| Formula | System | Method | Average Co–N(amine) bond length [Å] | Mean bond length ⟨Co–Ow⟩ [Å] | Number of H-bonds donated by the solute to the outer waters | Number of hydrogen bonds accepted from outer-sphere water molecules |
|---|---|---|---|---|---|---|
| [Co(C2H8N2)2(H2O)2]2+ (solvent: water) | octahedral, quartet, ligand bound by 4 amine N; ligand, in any protonation state: ethylenediamine | B3LYP-D4/C-PCM with 12 explicit outer waters | 2.171 | 2.189 | 6 | 2 |